Q: What does TASK give for near-interface V_O, SiO2 on the polar faces of GaN (a-SiO2/GaN(0001) Ga-face, interface 1, 4.4 Å into the a-SiO2, site bonded to 2 Si) (remark: one site in one model; one charge is only metastable; the defect moves or rebonds away from this site; not converged with the cell's size; the same calculation in HSE06 missed its lab check)?
A: The +2/0 CTL relative to the GaN VBM is 3.56 eV.

Task: estimate the TASK result for an N vacancy near the interface of Si3N4 on the polar faces of GaN (6.0 Å into the GaN from interface 2, the N face, (000-1), of GaN against Si3N4, at a site bonded to 4 Ga) (remark: one site in one model; the same calculation in HSE06 missed its lab check).
Answer: +1/0 CTL relative to the GaN VBM 2.63 eV and 0/-1 CTL relative to the GaN VBM 2.63 eV

Q: What does TASK give for an N vacancy near the interface of pseudomorphic Al0.25Ga0.75N on GaN(0001) (6.0 Å into the Al0.25Ga0.75N from interface 1, the Ga face, (0001), of GaN against Al0.25Ga0.75N, at a site bonded to 1 Al + 3 Ga) (remark: one site in one model; the same calculation in HSE06 missed its lab check)?
A: The +3/+1 CTL relative to the GaN VBM is 0.17 eV, the +1/0 CTL relative to the GaN VBM is 2.86 eV and the 0/-1 CTL relative to the GaN VBM is 3.03 eV.

Task: estimate the r2SCAN meta-GGA result for an O vacancy near the interface of Al2O3 on GaN(0001) (3.2 Å into the amorphous Al2O3 from interface 2, the N face, (000-1), of GaN against Al2O3, at a site bonded to 3 Al) (remark: one site in one model; the glass itself may hold the carrier; includes a wider rearrangement of the stack; not converged with the cell's size; a lower structure may be missing; the same calculation in HSE06 missed its lab check).
Answer: +2/+1 CTL relative to the GaN VBM 2.09 eV